First-principles data

According to vdW-DF, a neutral O vacancy (site 1 of 4) in CaZrNb2O8 in C2 (24-atom cell, from the pure elements) (remark: doubtful: it includes the strain energy of another functional's geometry) has an E_f of 5.8 eV.
According to r2SCAN+D3(BJ)-ATM, a neutral O vacancy (next to 1 Ti) in Hf2ZrTiO8 in Pm (24-atom cell, from the pure elements) (remark: doubtful: it includes the strain energy of another functional's geometry) has an E_f of 6.1 eV.